DFT results

1. InGaS2 (Cm): rev-vdW-DF2 (remark: doubtful: it relaxed to a cell whose proportions differ from the given one's by over 8%) hole effective mass (harmonic mean over directions) 0.398 m₀
2. Ga₂RuCa(112̄0) slab (R3̄m), 10.5 Å thick film: PBEsol vacuum work function 4.00 eV
3. AlB2-type NbB₂, Y at the Nb position (Y(Nb)), 12.5% Y doping: r2SCAN near-Fermi-level density of states (DOS, window half-width ≈ 0.4 eV) 0.310 states/eV per atom
4. Sn₂TiZr₂Se₁₀ (C2/m), neutral Se vacancy defect (Vac(Se)) (next to 1 Ti and 2 Zr), relative to the pure elements, supercell of 30 atoms: r2SCAN+rVV10 (remark: doubtful: it includes the strain energy of another functional's geometry) energy of formation 2.85 eV